Calculated properties

zinc-blende AsGa, (V_Ga + N_As) complex, charge -1, spin 1, about Cs symmetry, nucleus: As with 4 Ga at 2.45 to 2.47 Å, 4.06 Å from the atom with the most spin, mean of 2 alike; r2SCAN on HSE06 geometries; ⁷⁵As nuclear quadrupole coupling constant: 9.09 MHz; atomic spin population (Voronoi partitioning): 0.041 electrons